Computed values

Crystal, Symmetry, Case, Functional, Remark, Result
orthorhombic B6 N1 P5, "Pmm2, orthorhombic", "biaxial ε∥ = +1.5%, (001) plane", r2SCAN, -, CBM effective mass 0.36 mₑ
CuAlGaTe4, P222, -, r2SCAN, -, ΔHf -0.35 eV/atom
monoclinic Au1 P1 Te1, "Cm, monoclinic", uniaxial strain ε = -2.4% along [010], MGGAC, doubtful, mean magnitude of the group velocity on the Fermi surface 6.896 10⁵ m/s
orthorhombic O3 Ru1 Yb1, "Pnma, orthorhombic", -, PBEsol, doubtful, ΔHf -2.04 eV/atom